- O2* → 2O* step on Rh(111) precovered with hexafluoroacetylacetonate (hfac) at 1.3 per nm², 1.57 nm² cell, hfac: hexafluoroacetylacetonate: rev-vdW-DF2 stretched O–O distance of the dissociating bond in the transition state 1.68 Å, imaginary frequency of the transition state (magnitude, rigid slab) 398 cm-1, net adsorbate charge at the transition state from Bader analysis -0.86 e, zero-point energy correction to the forward activation energy -0.03 eV
- (001) surface of anatase TiO2, initially bare, after O→S exchange of 7.0 per square nanometre, surface area of 1.28 nm² per cell: r2SCAN+rVV10 (remark: from a provisional projection; the starting surface has a lower form) initial-state average ICOHP of the back bonds to O left unbroken, for surface Ti that gains 2 added S neighbours -4.18 eV, avg. ICOHP (Ti–O back bonds, intact), after modification, surface Ti bound to 2 added S -4.16 eV
- Si-O bond cleavage of Si(OH)2F-OH by aqueous HF together with H3PO4, microsolvated by 3 additional H2O, c(preassociated etchant) = 1 mol/L, associative path: ωB97M-V/C-PCM//B3LYP-D4 (remark: this method missed its lab check) ΔG‡(25 °C, largest rise from reactants or any earlier minimum) 52.3 kJ mol⁻¹, log₁₀(k_TST/s⁻¹) per bond (25 °C, [preassociated etchant] = 1 M) 3.6
- a-InGaO (In:Ga = 1:5), O atom (bonded to 1 In and 2 Ga; 3.75 Å from the defect) at an O vacancy holding one H (charge +1; as H on metal; the missing O was bonded to 1 In and 2 Ga; nearest metals Ga at 1.9 Å, Ga at 2.1 Å, In at 2.2 Å, Ga at 3.6 Å and Ga at 3.6 Å): DFT-r2SCAN (remark: such values missed their lab check; a learned potential made the glass) ¹⁷O QCC (C_Q) 3.79 MHz, electric field gradient asymmetry parameter 0.52
- decomposition of surface-bound SiCl4 to surface-bound SiCl3 and chlorine adatom on Ni(111): RPBE//rev-vdW-DF2 (remark: the reactant is unbound in this method, so this means little) activation energy (E_a) relative to the adsorbed reactant state 0.89 eV
- cassiterite (SnO2), complex formed by an In atom occupying a Sn lattice site and an In atom occupying a Sn lattice site, q = 0, S = 1, approx. Cs point group: DD-PBE0 on HSE06 geometries sum of In atomic spin populations -0.01 electrons, sum of O atomic spin populations 2.04 electrons, sum of Sn atomic spin populations -0.02 electrons
- amorphous SiO2 with 4.1 OH/nm², band of the C-C stretch of CH2 bonded to C and Si (mixed with the C-C stretch of CH3 bonded to C; rock of CH3 bonded to C; one mode per cell) at the reacting site after the step O-H* + Si(nPr)(OMe)3 → O-Si(nPr)(OMe)2* + MeOH, in-plane cell area of 1.5 nm²: rev-vdW-DF2 (remark: not checked against measurements; one small patch, and a learned potential made the glass; the product may have lower forms) absolute IR intensity A per cell (E-field perpendicular to the surface) 4.5 km/mol
- amorphous-phase In2O3, In atom (bonded to 5 O; 3.23 Å from the defect) at an O vacancy holding two H (charge +2; as one H on metal and a hydroxyl; the missing O was bonded to 3 In; nearest metals In at 2.2 Å, In at 2.3 Å, In at 2.4 Å, In at 3.2 Å and In at 3.2 Å): DFT-r2SCAN (remark: not checked against measurements; a learned potential made the glass; without the cell's charged background, about 0.2 eV higher per unit of positive charge; with the core hole its sign may differ) In 1s XPS binding energy shift (initial-state approximation) referenced to the mean of all In sites in the defect-free film 0.38 eV, initial-state chemical shift of the In 1s XPS binding energy from the same atom's defect-free value 0.05 eV
- N diffusion along the [1-100] symmetric tilt boundary with a (11-24) boundary plane in hcp Ru: RPBE (remark: the same calculation in r2SCAN missed its lab check) diffusion activation energy along [1-100], including any defect formation 1.49 eV, diffusion activation energy along [22-4-3], including any defect formation 1.18 eV, activation energy difference relative to bulk diffusion, along the easiest direction 0.30 eV, difference between grain-boundary and bulk activation energies plus segregation energy (lowest-barrier direction) -1.36 eV
- monoclinic ZrO2, complex formed by a La atom occupying a Zr lattice site and a Cl atom occupying an O lattice site, charge +1, spin 1/2, on the O site with 3 Zr at a mean 2.09 Å, about C1 symmetry, nucleus: La with 6 O at 2.25 to 2.46 Å and 1 Cl at 2.84 Å, part of the defect, 3.75 Å from the atom with the most spin: r2SCAN on HSE06 geometries (remark: this charge is never the stable one; the isotropic part lacks core polarization) ¹³⁹La isotropic hyperfine coupling constant -1.15 MHz, anisotropic HF constant b of ¹³⁹La (defined by A∥ = a + 2b) -0.36 MHz
- Ru(cyclo[C(CHCH3)CHCHCHCH]) adsorbed on Ru/Si-terminated CsCl-type RuSi(110) precovered with 12.3 Si per nm², in-plane cell area 0.97 nm²: rev-vdW-DF2 (remark: the surface itself rearranges) Bader charge on the adsorbate (net) -1.15 e, adsorption-induced work function shift Δφ -0.56 eV, ω_max of the adsorbate (harmonic) 3145 cm-1
- corundum (Al2O3), Hg atom occupying an Al lattice site, charge 0, spin 1/2, about C1 symmetry, nucleus: Al with 6 O at 1.84 to 1.97 Å, 1.89 Å from the atom with the most spin: DFT-HSE06 (remark: the isotropic part lacks core polarization) isotropic hyperfine parameter a for ²⁷Al -7.21 MHz, ²⁷Al anisotropic hyperfine constant b (A∥ = a + 2b) 0.36 MHz
- SiO2 on the polar planes of SiC (4H polytype), Si atom (bonded to 3 C at 1.87 to 1.90 Å and 1 S at 2.27 Å; bonded to the added S; 0.8 Å into the 4H-SiC from the interface at the Si face (0001) of 4H-SiC) at a Si dangling bond (backed by three C) with added SH (charge 0; 0.8 Å into the amorphous SiO2 from the interface at the Si face (0001) of 4H-SiC) in a stack: r2SCAN ΔSCF on HSE06 geometries (remark: atoms' shifts narrowly missed their lab check; one small model of the interface; the frozen core made Si's shifts 12% too large in test molecules) Si 2p binding energy shift with respect to the same atom without the defect 0.94 eV
- unsupported 6-cation-layer slab model of the rutile (P42/mnm) GeO2 (101) surface, 2×1 slab model with a 46 Å² cross section, 2 HF added to each of its two faces: one-shot HSE06 on r2SCAN+rVV10 orbitals and geometries (remark: not checked against measurements; sensitive to the arrangement of H; the k-mesh can miss a band edge) electron affinity (EA) based on the bulk conduction band edge, averaged over the top and bottom surfaces 5.36 eV
- zinc-blende Si0.5Ge0.5, complex formed by a Ga atom occupying a Si lattice site and a Ga atom occupying a Si lattice site, an ordered alloy, charge -1, spin 1/2, about C2v symmetry, nucleus: Si with 4 Ge at 2.39 to 2.41 Å, 4.58 Å from the atom with the most spin, mean of 4 alike: DD-PBE0 on HSE06 geometries (remark: the cell is far too small for this state; the isotropic part lacks core polarization) ²⁹Si a_iso 2.07 MHz, silicon-29 dipolar hyperfine coupling constant (A∥ − A_iso)/2 -0.86 MHz
- clean Ta(110), surface Ta atom (bonded to H and 10 Ta, and to C of the adsorbate; 0.1 Å above the adsorbate-free surface's top heavy atom; one of 2 alike) beside the adsorbed product of the step OMe* → H2C=O* + H* (earlier: OMe is adsorbed alone), surface concentration Γ = 0.81 nm⁻²: r2SCAN+rVV10 (remark: the product may have lower forms) Ta–H bond length 2.01 Å, shortest Ta–Ta bond 2.80 Å, d_max(Ta–Ta) 3.33 Å, interatomic distance of the Ta-C bond (substrate to adsorbate) 2.49 Å